* Na$_{2}$MoO$_{4}$ [Fd$\bar{3}$m], -0.5% uniaxial strain along [001]: r2SCAN strain energy per atom 0.105 meV atom⁻¹, σ (uniaxial, tension positive) -0.500 GPa
* ordered InSb$_{0.25}$As$_{0.75}$ [P3m1], +1.6% biaxial strain in the (0001) plane, other dimensions held: GFN1-xTB (tight binding) strain energy per atom 5.114 meV atom⁻¹, mean in-plane normal stress in the tension-positive convention 1.659 GPa
* Nb$_{4}$C$_{3}$Si [P6$_{3}$/mmc], +2.4% shear strain between [0001] and [1-100]: PET-OMAD-S (machine-learned potential) strain energy per atom 3.839 meV atom⁻¹, shear stress σ$_{s}$ 4.151 GPa
* Cd4SSeTe2 [#156], +1.5% biaxial strain in the (0001) plane, other dimensions held: PBE strain energy per atom 3.600 meV atom⁻¹, mean in-plane normal stress in the tension-positive convention 1.306 GPa
* Nb$_{2}$CN [Imm2], -1.5% biaxial strain in the (010) plane: PET-MAD-S 1.6 (machine-learned potential) strain energy per atom 8.615 meV atom⁻¹, mean in-plane normal stress in the tension-positive convention -8.493 GPa
* InAlNSb [R3m], -1.5% uniaxial strain along [1-100]: PBE (remark: doubtful) strain energy per atom 0.229 meV atom⁻¹
* rock-salt TiN, +3% biaxial strain in the (110) plane, other dimensions held: MEAM (force field) strain energy per atom 35.62 meV atom⁻¹, mean in-plane normal stress in the tension-positive convention 18.45 GPa
* WMo$_{3}$S$_{4}$Se$_{4}$ [P3m1], +2.4% biaxial strain in the (0001) plane, other dimensions held: GFN1-xTB (tight binding) (remark: doubtful: it relaxed to a cell whose proportions differ from the given one's by over 8%) strain energy per atom 11.82 meV atom⁻¹, mean in-plane normal stress in the tension-positive convention 4.072 GPa